Computed values

| Compound | Symmetry | Case | Theory | Remark | Result |
|---|---|---|---|---|---|
| α-AlF3 | R-3c | Br on F's site | HSE06 hybrid DFT | a charge may not be stable; the carriers may be the host's own | highest stable charge 3 e |
| In-P bond-breaking step in wet etching of InP (modeled by the In(OH)2(H2O)-PH2 cluster) by liquid water | - | 3 further explicit waters, in pure water, hydrolysis | ωB97M-V/C-PCM//B3LYP-D4 | this method missed its lab check; no saddle was found, so a constrained structure stands in for it; includes the metal's uptake of water; the metal may hold too few waters | Gibbs energy of the second transition state relative to the separated reactants (In-P breaks, 25 °C) 25.5 kJ/mol |
| indium-doped diamond (Fd-3m, 3.12% of C sites substituted, 5.5×10²¹ cm⁻³) | - | periodic array of neutral dopants, at the undoped r2SCAN lattice, no spin-orbit coupling | LAK on r²SCAN geometries | not checked against measurements; its carriers are neither clearly free nor bound; the valence band edge is ill-defined | calculated mean energy of the In p level in the gap (above the valence band edge) 0.56 eV; calculated bottom of the In p level in the gap (above the valence band edge) 0.17 eV; calculated top of the In p level in the gap (above the valence band edge) 0.96 eV; filling of the In p level in the gap 100 %; share on In of the In p level in the gap 28 % |
| CH3CH(CH3)OH adsorbed on Mo(110) precovered with 1.1 PhMe per nm² | - | 1.75 nm² cell | r²SCAN+rVV10//rev-vdW-DF2 | the same calculation in rev-vdW-DF2 missed its lab check on clean surfaces | adsorption energy (negative if bound) -1.02 eV |
| Si | Fd-3m | Fe substituting for Si at an undissociated 60° dislocation, Burgers vector 1/2⟨110⟩, line along ⟨110⟩, glide plane (111), core structure: glide set, with a 5/7 ring and its core atoms paired along the line, one defect per 15.4 Å of line | r2SCAN meta-GGA | this method missed its lab check | binding energy to the dislocation (positive if they attract, charge 0) 1.58 eV |
| wurtzite GaN | - | nearest-neighbor Mn_Ga–V_Ga pair, charge -3, spin 2, about Cs symmetry, nucleus: Ga with 4 N at 1.92 to 1.96 Å, 3.24 Å from the atom with the most spin, mean of 2 alike | DD-PBE0 on HSE06 geometries | may be spin-contaminated; the isotropic part lacks core polarization | isotropic ⁶⁹Ga hyperfine coupling a 11.3 MHz; axial ⁶⁹Ga hyperfine coupling b (A∥ = a + 2b) 0.64 MHz |
| free-standing ZrO2 slab (parent phase: monoclinic P21/c, orientation: (001), cation layers: 2) | - | with 2 × (O replaced by 2 F) on each face per 27 Å² cell | HSE06 on r²SCAN+rVV10 geometries | not checked against measurements; the bare film is only metastable | energy change from the bare film (per O replaced by 2 F, taking up HF and giving off H2O, negative if favorable) -2.261 eV; change in ionisation energy from the bare film (from the bulk band edge, mean of both faces) 2.62 eV |
| HfO2 | Pca21 | C on O's site next to Si on Hf's site, charge -1, spin 1/2, on the O site with 4 Hf at a mean 2.18 Å, about C1 symmetry, nucleus: Si with 3 O at 1.68 to 1.74 Å and 1 C at 1.86 Å, part of the defect, 1.86 Å from the atom with the most spin | DD-PBE0 on HSE06 geometries | this charge is never the stable one; the electron may be partly the host's own | net spin on the atom (in its Voronoi cell) 0.002 electrons |
| reaction Ti(N(CH3)2)2Cl2* → Ti(N(CH3)2)2Cl* + Cl* on Si-terminated C54-TiSi2(111) precovered with 13.9 H per nm² | - | 1.36 nm² cell | harmonic transition-state theory on optB88-vdW//rev-vdW-DF2 | the same calculation in rev-vdW-DF2 missed its lab check on clean surfaces' barriers; the surface itself rearranges; may include a further rebuilding of the surface; may be too fast, as any rise to the separated fragments isn't counted | log10 of the forward rate constant in s⁻¹ (200 °C) 1.5; log10 of the forward rate constant in s⁻¹ (300 °C) 3.3; log10 of the forward rate constant in s⁻¹ (400 °C) 4.6 |
| amorphous In-Ga-Zn oxide (In:Ga:Zn = 1:4:1) | - | O atom (bonded to 3 Ga at 1.85 to 1.97 Å), defect-free, quenched sample 7 | LAK on r²SCAN geometries | such values missed their lab check; a learned potential made the glass | quadrupole coupling C_Q of ¹⁷O 6.03 MHz |
| gaseous SnF2(OH) | - | name: difluoro(hydroxo)tin | G0W0@ωB97X-D3(BJ)//ωB97X-D3(BJ) | not checked against measurements | binding energy of occupied level 13 (counted from the highest, with levels of like energy grouped) 18.6 eV; binding energy of occupied level 14 (counted from the highest, with levels of like energy grouped) 31.2 eV; binding energy of occupied level 15 (counted from the highest, with levels of like energy grouped) 35.6 eV |
| amorphous InGaZnO4 of low density (5.53 g/cm³) | - | O atom (neighbours Ga at 1.84 Å (which has 3 O), Ga at 1.84 Å (4 O), Zn at 2.04 Å (5 O); 2.45 Å from the defect) at an O vacancy with one H 2.3 Å away (charge 0; as H on metal; the missing O was bonded to 1 Ga and 2 Zn; the metals nearest to the vacant site are Ga at 1.6 Å, Zn at 2.0 Å, Zn at 2.7 Å, Ga at 3.0 Å and Ga at 3.7 Å) | HSE06 on r²SCAN geometries | not checked against measurements; a learned potential made the glass; the structure isn't a minimum in HSE06; it may ionize in a larger cell; this form is never the stable one in HSE06 | isotropic ¹⁷O hyperfine coupling -38.9 MHz; principal ¹⁷O hyperfine value (smallest in size) -29.5 MHz; principal ¹⁷O hyperfine value (middle in size) -30.1 MHz; principal ¹⁷O hyperfine value (largest in size) -57.2 MHz |